First-principles data

compound & space group & case & method & density of states within about 0.4 eV of the Fermi level [states/eV per atom] \\
\hline
TaTi3Si4 & Pmmm, orthorhombic & - & PW91 & 0.607 \\
Li4Au2GaPb & R3m, rhombohedral & Sn-for-Pb substitution, 1 in 4 & RPBE+D3 & 0.283 \\
Ga2NAs & R3m & S substituting for N, 25% S & MS2 & 0.148 \\
InSnO3Br & Pmmm & Ga substituting for Sn, 1 in 4 & GGA-PBE & 0.286 \\